Computed values

hybrid DFT (HSE06) gives Y3Ge6N11 [P4bm] an E_form of -0.6 eV atom⁻¹.
r2SCANh gives eta2-CuAl [C2/m] an E_form of -0.2 eV atom⁻¹. In experiments on it, the formation enthalpy is -9.8 kcal/mol, or -0.212 eV/atom (298 K).
DFT (r2SCAN) predicts that Ni5Rh4 [I4/mmm] has an E_form of 0.0 eV atom⁻¹.
DFT (r2SCAN) gives Sc2Mg2Hf [I4/mmm] an E_form of 0.0 eV atom⁻¹.